Computed values

Crystal	Symmetry	System	Theory	Remark	Result	measured
chalcopyrite InLiSe<sub>2</sub>	-	-	r²SCAN+rVV10	-	D<sub>calc</sub> 4.49 g/cm3; energy relative to competing phases -55 meV per atom; cohesion energy 3.44 eV/atom	InLiSe2 (orthorhombic, Pna21): density = 4.47 g/cm³
VTiCrTe<sub>4</sub>	Cm, no. 8	temperature: 300	Boltzmann equation in the hybrid HSE06	without scattering by spins, k-mesh untested	direction-averaged lattice thermal conductivity κ<sub>lat</sub> at 300 K from the HSE06 phonon BTE 1.77 W m⁻¹ K⁻¹; LTC in the most thermally resistive direction at 300 K from the phonon Boltzmann equation at the HSE06 level 1.30 W m⁻¹ K⁻¹; max-to-min anisotropy ratio of the phonon thermal conductivity at 300 K from HSE06 BTE calculations 1.68	-
MgHg2Te3	Cc	-	DFT-r2SCAN	-	total magnetic moment per atom 0.00 Bohr magnetons per atom	-
AlNi<sub>4</sub>Y<sub>2</sub>Si<sub>3</sub>	P-4m2, no. 115	-	DFT-PBEsol	-	bulk modulus B<sub>0</sub> 146 GPa	-
Hf<sub>2</sub>Se<sub>3</sub>	Cc, no. 9	-	G₀W₀@r²SCAN	-	excited-electron lifetime at 2 eV from one-shot GW 3.9 fs; G₀W₀ IMFP for 2 eV electrons 0.7 nm; G₀W₀ IMFP for 5 eV electrons 0.3 nm; G0W0 quasiparticle lifetime of holes 2 eV below the Fermi level 15.2 fs; hot-hole inelastic mean free path λ<sub>h</sub> at 2 eV from one-shot GW 5.5 nm	-
CaCu3Fe2Sb2O12	Pn-3	-	Boltzmann equation in r²SCAN+U	without scattering by spins	κ<sub>L</sub>,max/κ<sub>L</sub>,min at 300 K from the r²SCAN+U phonon BTE 1.00; lattice thermal conductivity along the least conductive direction at 300 K (BTE, r2SCAN+U) 8.25 W m⁻¹ K⁻¹; κ<sub>l</sub>,avg (300 K, phonon BTE, r2SCAN+U) 8.25 W m⁻¹ K⁻¹; orientationally averaged lattice contribution to the thermal conductivity for a crystallite size of 20 nm at 300 K (DFT+U, r2SCAN functional) 3.03 W m⁻¹ K⁻¹	-
GaCrO3	C2/c	element: Ga	harmonic phonons (r²SCAN+U, with PBEsol+U's Born charges)	-	single-axis r.m.s. atomic displacement √⟨u²⟩ of Ga at T = 0 K (r2SCAN with Hubbard U) 0.0357 Å; single-axis r.m.s. atomic displacement √⟨u²⟩ of Ga at T = 298 K (r2SCAN with Hubbard U) 0.062 Å	-
RuCaGe	P4/nmm, no. 129	-	r²SCAN, for the best-conducting or the mean polarisation	above a zero of ε1 at 0.45 eV that is too damped to count	E<sub>pl</sub> of the lowest plasmon mode (best-conducting or average polarization) 5.97 eV	-